Computed values

tetragonal La4Ru2MnFeSi4 (space group I-42m)
functional: DFT-PBEsol
remark: doubtful: it includes the strain energy of another functional's geometry
mixing energy relative to La2RuFeSi2 and La2RuMnSi2 in the P-4m2 structure: 3.792 meV per atom